First-principles data

Formula	Theory	Remark	Log10 of the backward rate constant in s⁻¹ (300 °C, per site at unit coverages)	Log10 of the reaction probability per collision from the gas (300 °C)
SiBr2(CH3)2* → SiBr2CH3* + CH3* on Mo(110)	harmonic transition-state theory on RPBE//rev-vdW-DF2	the path may rise further; only an estimate, as no saddle converged; further bonds break past the saddle	12.5	-8.2